Computed values

AgIn3 (space group P-6m2) was studied in r²SCAN (remark: doubtful: it includes the strain energy of another functional's geometry), where its E_f equals 0.0 eV per atom.

CsLiAg2Cl6 (space group I-4m2) (under an applied pressure of 1.5 GPa) was studied in GGA-PBEsol, where its a-axis length equals 7.011 Å, its c-axis lattice parameter equals 9.916 Å, its density equals 3.872 g/cm3, its avg. NN distance r_NN equals 2.678 Å and its mean radius of the first coordination shell around the silver site equals 2.471 Å.

LiPbBi (space group F-43m) was studied in revPBE, where its atomic volume equals 35 Å³/atom.

InAlO3 (space group R-3) was studied in WC, where its E_f equals -2.4 eV per atom.

Ba2InSbS5 (space group Cmc2_1) was studied in MACE-MPA-0 (machine-learned potential), where its atomic volume equals 28 Å³/atom.

Ga2AlAsSb2 (space group Imm2) (+1.5% shear strain between [001] and [100]) was studied in optB88-vdW, where its E_strained − E_unstrained equals 0.759 meV/atom and its tangential stress equals 0.572 GPa.

In2GaAlO6 (space group Cm) was studied in GGA-PBEsol, where its atomic volume equals 11 Å³/atom.

Hf2ZrTiO8 (space group Pm) was studied in GGA-PBEsol, where its atomic volume equals 11 Å³/atom.

Within PBE+D3(BJ), InTeCl (space group P63mc) is found to have a lowest optical phonon frequency at Γ (imaginary shown as negative) of -28.09 cm^-1.

Zr2GeO6 (space group P-3m1) was studied in GGA-PBE, where its density equals 6.147 g/cm3, its avg. NN distance r_NN equals 2.120 Å, its a-axis length equals 3.555 Å, its c-axis lattice parameter equals 8.666 Å and its average distance from the Ge site to its 8 nearest neighbors equals 2.113 Å.

Within PET-MAD-S 1.6 (machine-learned potential), PtPdSi4 (space group R-3m) (under +1.5% shear between [1-100] and [0001]) is found to have an E_strained − E_unstrained of 0.144 meV/atom and a tangential stress of 0.234 GPa.

Within GGA-PBEsol, V2AlO4 (space group Imma) is found to have a N(E) within ~0.4 eV of E_F of 0.469 states/eV per atom, a spin polarisation of the electronic states near the Fermi level of 87.16 % and a highest spin magnetic moment among all atomic sites of 2.272 μ_B.